First-principles data

compound, space group, method, result
monoclinic Cr2FePd8, C2/m, DFT (r2SCAN), Cr 3d electron count per atom (filled states) 4.8; occupied Cr 3d band centre relative to E_F -1.83 eV; Fe 3d electron count per atom (filled states) 6.3; occupied Fe 3d band centre relative to E_F -4.08 eV; Pd 4d electron count per atom (filled states) 9.3; occupied Pd 4d band centre relative to E_F -2.90 eV
monoclinic LiTaSiO5, C2/c, DFT (r2SCAN), "Ta 5d electron count per atom (filled states) 2.3; tantalum 5d band centre (filled states only, valence band top at zero) -3.82 eV; Si 3p electron count per atom (filled states) 0.8; silicon 3p band centre (filled states only, valence band top at zero) -4.06 eV; O 2p electron count per atom (filled states) 5.1; oxygen 2p band centre (filled states only, valence band top at zero) -2.42 eV"
orthorhombic Cs2AmNb2O7, Cmcm, DFT (r2SCAN), Cs 5p electron count per atom (filled states) 5.9; occupied Cs 5p band centre relative to E_F -10.11 eV; Am 6d electron count per atom (filled states) 0.9; occupied Am 6d band centre relative to E_F -5.56 eV; Am 5f electron count per atom (filled states) 6.6; occupied Am 5f band centre relative to E_F -0.41 eV
triclinic CsCd2MnI8, P-1, r2SCAN+U+rVV10, "Cs 5p electron count per atom (filled states) 6.0; cesium 5p band centre (filled states only, valence band top at zero) -7.45 eV; Cd 4d electron count per atom (filled states) 10; cadmium 4d band centre (filled states only, valence band top at zero) -7.97 eV; Mn 3d electron count per atom (filled states) 5.3; manganese 3d band centre (filled states only, valence band top at zero) -4.15 eV"
tetragonal LaIrPF, P4/nmm, DFT (r2SCAN), P 3p electron count per atom (filled states) 3.4; occupied P 3p band centre relative to E_F -5.13 eV; F 2p electron count per atom (filled states) 5.5; occupied F 2p band centre relative to E_F -7.42 eV
monoclinic AgBi(IO3)4, Cc, r2SCAN+rVV10, "I 5p electron count per atom (filled states) 2.2; iodine 5p band centre (filled states only, valence band top at zero) -5.96 eV; O 2p electron count per atom (filled states) 4.9; oxygen 2p band centre (filled states only, valence band top at zero) -3.34 eV"
monoclinic Nb4Mo2Ge3C3, C2/c, DFT (r2SCAN), Nb 4d electron count per atom (filled states) 4.1; occupied Nb 4d band centre relative to E_F -3.54 eV; Mo 4d electron count per atom (filled states) 5.2; occupied Mo 4d band centre relative to E_F -3.49 eV; Ge 4s electron count per atom (filled states) 1.4; occupied Ge 4s band centre relative to E_F -9.15 eV
Ga7AlAs8, F-43m, DFT (r2SCAN), "As 4p electron count per atom (filled states) 3.7; arsenic 4p band centre (filled states only, valence band top at zero) -2.98 eV"
C6H9KO8, P21, r2SCAN+rVV10, "K 3p electron count per atom (filled states) 6.0; potassium 3p band centre (filled states only, valence band top at zero) -11.20 eV; H 1s electron count per atom (filled states) 0.5; hydrogen 1s band centre (filled states only, valence band top at zero) -5.98 eV; C 2p electron count per atom (filled states) 2.3; carbon 2p band centre (filled states only, valence band top at zero) -5.57 eV"
hexagonal CrP3O9 (chromium(III) metaphosphate), P-6c2, r2SCAN+U, "Cr 3d electron count per atom (filled states) 4.0; chromium 3d band centre (filled states only, valence band top at zero) -2.01 eV; P 3p electron count per atom (filled states) 1.1; phosphorus 3p band centre (filled states only, valence band top at zero) -6.55 eV; O 2p electron count per atom (filled states) 5.0; oxygen 2p band centre (filled states only, valence band top at zero) -3.74 eV"
La3Ir2Cu2Si4, Immm, DFT (r2SCAN), Cu 3d electron count per atom (filled states) 9.7; occupied Cu 3d band centre relative to E_F -3.46 eV; Si 3p electron count per atom (filled states) 3.0; occupied Si 3p band centre relative to E_F -3.19 eV
monoclinic Ba2Sn3Bi2, C2/m, r2SCAN+rVV10, Bi 6s electron count per atom (filled states) 1.8; occupied Bi 6s band centre relative to E_F -10.88 eV; Bi 6p electron count per atom (filled states) 3.7; occupied Bi 6p band centre relative to E_F -2.43 eV
rhombohedral Ba4YMn3O12, R-3m, r2SCAN+U, O 2p electron count per atom (filled states) 5.1; occupied O 2p band centre relative to E_F -1.93 eV
monoclinic CaPb2WO6, P21/c, DFT (r2SCAN), "O 2p electron count per atom (filled states) 5.0; oxygen 2p band centre (filled states only, valence band top at zero) -2.61 eV"
tetragonal ScPtCuAu, I-4m2, DFT (r2SCAN), Sc 3d electron count per atom (filled states) 1.9; occupied Sc 3d band centre relative to E_F -3.03 eV; Pt 5d electron count per atom (filled states) 9.1; occupied Pt 5d band centre relative to E_F -3.54 eV; Cu 3d electron count per atom (filled states) 9.7; occupied Cu 3d band centre relative to E_F -2.96 eV
monoclinic Ag4Zn5Al2, P2/m, DFT (r2SCAN), Ag 4d electron count per atom (filled states) 9.8; occupied Ag 4d band centre relative to E_F -5.67 eV; Zn 3d electron count per atom (filled states) 10; occupied Zn 3d band centre relative to E_F -7.90 eV; Al 3p electron count per atom (filled states) 2.8; occupied Al 3p band centre relative to E_F -4.18 eV
tetragonal Y5Ga2As, I4/mcm, DFT (r2SCAN), As 4s electron count per atom (filled states) 1.6; occupied As 4s band centre relative to E_F -11.22 eV; As 4p electron count per atom (filled states) 4.0; occupied As 4p band centre relative to E_F -3.31 eV
rhombohedral Mg2Mn3O8, R-3m, r2SCAN+U, "Mn 3d electron count per atom (filled states) 4.8; manganese 3d band centre (filled states only, valence band top at zero) -3.76 eV; O 2p electron count per atom (filled states) 5.1; oxygen 2p band centre (filled states only, valence band top at zero) -2.65 eV"
rhombohedral Ag6Zn2Ga3, R-3m, DFT (r2SCAN), Ag 4d electron count per atom (filled states) 9.8; occupied Ag 4d band centre relative to E_F -5.21 eV; Zn 3d electron count per atom (filled states) 10; occupied Zn 3d band centre relative to E_F -7.76 eV; Ga 4s electron count per atom (filled states) 1.3; occupied Ga 4s band centre relative to E_F -5.99 eV
rhombohedral LaRhCuZn, R3m, DFT (r2SCAN), La 5d electron count per atom (filled states) 2.3; occupied La 5d band centre relative to E_F -2.32 eV; La 4f electron count per atom (filled states) 0.2; occupied La 4f band centre relative to E_F -1.93 eV; Rh 4d electron count per atom (filled states) 8.6; occupied Rh 4d band centre relative to E_F -2.24 eV
monoclinic C11H13ClF3N3O4S3, Cc, r2SCAN+rVV10, "F 2p electron count per atom (filled states) 5.2; fluorine 2p band centre (filled states only, valence band top at zero) -6.25 eV"
YSc2Sb, Cmcm, r2SCAN+rVV10, Y 4d electron count per atom (filled states) 2.2; occupied Y 4d band centre relative to E_F -1.45 eV; Sc 3d electron count per atom (filled states) 1.8; occupied Sc 3d band centre relative to E_F -1.33 eV; Sb 5s electron count per atom (filled states) 1.5; occupied Sb 5s band centre relative to E_F -10.19 eV
monoclinic Sr3Mg2P4, C2/m, DFT (r2SCAN), "P 3p electron count per atom (filled states) 4.7; phosphorus 3p band centre (filled states only, valence band top at zero) -2.49 eV"
tetragonal TlIBr, I4/mmm, r2SCAN+rVV10, "Tl 6s electron count per atom (filled states) 2.0; thallium 6s band centre (filled states only, valence band top at zero) -3.57 eV; Tl 6p electron count per atom (filled states) 0.9; I 5p electron count per atom (filled states) 5.0; iodine 5p band centre (filled states only, valence band top at zero) -1.73 eV; Br 4p electron count per atom (filled states) 5.3"
trigonal GdCu2InO4, P-3m1, DFT (r2SCAN), "In 5s electron count per atom (filled states) 0.6; indium 5s band centre (filled states only, valence band top at zero) -6.23 eV; In 5p electron count per atom (filled states) 0.8; indium 5p band centre (filled states only, valence band top at zero) -4.35 eV; O 2p electron count per atom (filled states) 5.0; oxygen 2p band centre (filled states only, valence band top at zero) -3.93 eV"
tetragonal MnPd5Ga, P4/mmm, DFT (r2SCAN), Mn 3d electron count per atom (filled states) 5.4; occupied Mn 3d band centre relative to E_F -2.94 eV; Pd 4d electron count per atom (filled states) 9.4; occupied Pd 4d band centre relative to E_F -2.53 eV; Ga 4s electron count per atom (filled states) 1.2; occupied Ga 4s band centre relative to E_F -6.90 eV
tetragonal LaCo2SnSb, P4/nmm, DFT (r2SCAN), Sb 5p electron count per atom (filled states) 3.6; occupied Sb 5p band centre relative to E_F -3.61 eV
tetragonal ScPtAg2, I4/mmm, DFT (r2SCAN), Sc 3d electron count per atom (filled states) 1.9; occupied Sc 3d band centre relative to E_F -2.87 eV; Pt 5d electron count per atom (filled states) 9.1; occupied Pt 5d band centre relative to E_F -3.37 eV; Ag 4d electron count per atom (filled states) 9.8; occupied Ag 4d band centre relative to E_F -5.27 eV
monoclinic Ba2PtCu, P21/m, DFT (r2SCAN), Ba 5p electron count per atom (filled states) 6.0; occupied Ba 5p band centre relative to E_F -14.18 eV; Pt 5d electron count per atom (filled states) 9.5; occupied Pt 5d band centre relative to E_F -2.94 eV; Cu 3d electron count per atom (filled states) 9.9; occupied Cu 3d band centre relative to E_F -2.79 eV
trigonal Y3SbTe2, P-3m1, r2SCAN+rVV10, Y 4d electron count per atom (filled states) 2.2; Sb 5s electron count per atom (filled states) 1.5; occupied Sb 5s band centre relative to E_F -10.03 eV; Sb 5p electron count per atom (filled states) 3.9; occupied Sb 5p band centre relative to E_F -3.09 eV; Te 5s electron count per atom (filled states) 1.6
orthorhombic Nb6W5Al, Immm, DFT (r2SCAN), Nb 4d electron count per atom (filled states) 4.3; occupied Nb 4d band centre relative to E_F -2.21 eV; W 5d electron count per atom (filled states) 4.9; occupied W 5d band centre relative to E_F -2.05 eV; Al 3p electron count per atom (filled states) 2.3; occupied Al 3p band centre relative to E_F -2.83 eV
monoclinic C2H5F6N2Sb, P21/c, r2SCAN+rVV10, "N 2p electron count per atom (filled states) 3.8; nitrogen 2p band centre (filled states only, valence band top at zero) -3.13 eV; H 1s electron count per atom (filled states) 0.6; hydrogen 1s band centre (filled states only, valence band top at zero) -4.92 eV; F 2p electron count per atom (filled states) 5.6; fluorine 2p band centre (filled states only, valence band top at zero) -1.72 eV"